Simulation summary

hybrid DFT (HSE06) run on wurtzite gallium nitride, Be-Mn pair (Be_{Ga}–Mn_{Ga}), charge -1, spin 2, about Cs symmetry, nucleus: Ga with 4 N at 1.94 to 1.97 Å, 3.1 Å from the atom with the most spin, mean of 2 alike finished: nuclear quadrupole coupling constant (NQCC) of gallium-69 = 5.77 MHz, EFG asymmetry parameter η = 0.45, atomic spin population (Voronoi partitioning) = 0.008 electrons, l = 0 projected spin population in the atom's PAW sphere = 0.004 electrons, Np↑ − Np↓ in the atom's PAW sphere = 0.006 electrons, d-orbital spin population in the atom's PAW sphere = -0.001 electrons